Crystal & Space group & System & Functional & Mean outward displacement of first-shell atoms from the defect site [Å] & Greatest distance moved by any host atom [Å] \\
\hline
Ru$_{2}$La$_{2}$GeSi & P4mm, tetragonal & Ge$_\text{Si}$[0] center, cell size N$_{atoms}$ = 24 & DFT (r2SCAN) & 0.013 & 0.026 \\
TiMoCN & P-3m1 & neutral Ti vacancy (next to 6 C), 32-atom cell & DFT (r2SCAN) & 0.054 & 0.068 \\
In$_{6}$N$_{5}$As & P31m, trigonal & As$_\text{In}$[0] center (site 1 of 3), cell size N$_{atoms}$ = 36 & DFT (r2SCAN) & -0.312 & 0.314 \\
Ag$_{2}$PdSc$_{3}$ & P4/mmm, tetragonal & Vac$_\text{Sc}$[0] center (14-fold site), cell size N$_{atoms}$ = 24 & DFT (r2SCAN) & -0.041 & 0.756 \\